Simulation summary

Q: What does DFT (LDA) give for Ti3Co2Au3(10-10) surface (#189) (17.6 Å thick film) (remark: doubtful: it includes the strain energy of another functional's geometry)?
A: The surface energy γ is 2.7 J m-2.

Task: estimate the DFT (LDA) result for Pd6NiIn5 (#71) (remark: doubtful: it includes the strain energy of another functional's geometry).
Answer: formation energy from the elements -0.4 eV per atom

Task: estimate the WC result for a neutral missing Zn atom (VZn) (6-fold site) in LaAu9Zn3 (#2) (26-site supercell, all Δμ = 0 relative to the elemental phases) (remark: doubtful: it includes the strain energy of another functional's geometry).
Answer: E_form 1.4 eV

Task: estimate the DFT-r2SCAN result for As replacing Ta (AsTa) in rhombohedral Ba2BiTaO6 (1 in every 4 substituted).
Answer: lattice parameter a 6.041 Å, cell length c 14.67 Å, mean dopant–neighbour distance over the 6 closest atoms 1.890 Å and relative variation of the volume per atom -2.044 %

Task: estimate the DFT-PBEsol result for WRh4Pt4 (#139).
Answer: calculated band-gap energy 0.0 eV

Task: estimate the HSE06+D3(BJ) result for Zr2TaSe5Te (#8) (remark: doubtful: it includes the strain energy of another functional's geometry).
Answer: formation energy from the elements -1.2 eV per atom

Q: What does DFT (LDA) give for Cl replacing S (ClS) (site 2 of 5) in Hf2Sn2S5Se3 (#6) (1 in every 10 substituted) (remark: doubtful: it includes the strain energy of another functional's geometry)?
A: The substitution energy E_sub is -0.4 eV.

Q: What does DFT-r2SCAN give for neutral interstitial H (H_i) in Pb5ZnS5Te (#1) (periodic cell with 24 atoms)?
A: The maximum atomic displacement in the host lattice is 0.373 Å.

Task: estimate the HSE12s result for the (100) surface of CsCu2Cl2I (P21/m) (21.2 Å film).
Answer: calculated minimum direct band gap 3.787 eV

Task: estimate the HSE12 result for LaAu3Al3 (#59).
Answer: density of states within about 0.4 eV of the Fermi energy 0.324 states/eV per atom

Task: estimate the DFT-r2SCAN result for neutral Ag on the Al site (AgAl) in La3AgAl3Ge2 (#157) (27-site supercell, all Δμ = 0 relative to the elemental phases).
Answer: E_form 0.1 eV

Task: estimate the DFT-r2SCAN result for ZnAlSbTe (R3m).
Answer: volume 29 Å³/atom

Q: What does DFT-PBEsol give for Ti4InSbN2(11-20) surface (#187) (7.9 Å thick film)?
A: The work function φ is 3.7 eV.

Task: estimate the SevenNet-0 (machine-learned potential) result for K substituting for Rb in RbBS3 (P21/c) (1 in 8).
Answer: substitution energy E_sub 0.1 eV

Task: estimate the PET-MAD-S 1.6 (machine-learned potential) result for ScPb2 (#11).
Answer: volume 26 Å³/atom

Task: estimate the DFT-HSE06 result for the (010) surface of Ta3Pd (Cmmm) (11.0 Å film).
Answer: calculated band-gap energy 0.0 eV

Q: What does HSEsol+SOC give for MgTiIrGa(110) surface (#216) (19.7 Å thick film)?
A: The calculated band-gap energy is 0.0 eV.

Task: estimate the DFT-PBEsol result for AgCuF6 (#148).
Answer: K0 25 GPa

Task: estimate the MS-PBEl result for Ba2Sr2HfTiS8 (#38) (remark: doubtful).
Answer: me* 0.27 m_e

Task: estimate the DFT-r2SCAN result for Nb2BAs(11-20) surface (#194) (8.4 Å thick film).
Answer: density of states within about 0.2 eV of the Fermi energy 0.509 states/eV per atom

Q: What does DFT (LDA) give for Bi replacing Si (BiSi) in Ir3Si (#140) (1 in every 8 substituted)?
A: The density of states within about 0.4 eV of the Fermi energy is 0.590 states/eV per atom.

Task: estimate the DFT-r2SCAN result for Ru2CoNi2Al5(110) surface (#123) (4.2 Å thick film) (remark: doubtful).
Answer: magnetization M 0.1 μ_B/atom

Q: What does DFT-PBEsol give for HfRhNiSn (#216)?
A: The elastic stiffness coefficient c44 is 67.86 GPa and the isotropic Poisson ratio (VRH) is 0.410.

Q: What does BEEF-vdW give for the (10-10) surface of Na3Ba3AsSb2 (P-62m) (14.4 Å film)?
A: The E_vac − E_VBM is 3.1 eV.

Q: What does DFT-HSE06 give for the (100) surface of LuAu3 (Pmmn) (7.4 Å film)?
A: The calculated band-gap energy is 0.0 eV.

Task: estimate the r²SCAN+SOC result for Cl substituting for Te (next to 3 Pd) in HfPdTe4 (P-3m1) (1 in 16).
Answer: density of states within about 0.4 eV of the Fermi energy 0.370 states/eV per atom

Q: What does DFT-r2SCAN give for ordered Mg0.5Zn0.5O(001) surface (#141) (6.4 Å thick film)?
A: The conduction band minimum below the vacuum level is 2.7 eV.

Task: estimate the DFT-PBEsol result for a neutral missing Pd atom (VPd) in Li2PdSb (#216) (32-site supercell, all Δμ = 0 relative to the elemental phases).
Answer: E_form 1.5 eV

Q: What does DFT-r2SCAN give for a (100)-oriented slab of CaNiCN (approximately 9 Å thick, indexed in the ordered unit cell, with Sr on the outermost Ca sites)?
A: The work function φ is 2.5 eV.

Q: What does DFT-PBEsol give for Cu3VS2Se2 (#35)?
A: The hole effective mass mh* harmonically averaged over directions is 0.576 m_e.

Q: What does DFT-PBEsol give for a neutral C interstitial (C_i) in Cs2LiCoC6N6 (#225) (periodic cell with 32 atoms)?
A: The net spin magnetic moment per cell is 2 Bohr magnetons.

Q: What does DFT-r2SCAN give for DyPd2Pb (#225)?
A: The magnetization M is 1.2 μ_B/atom.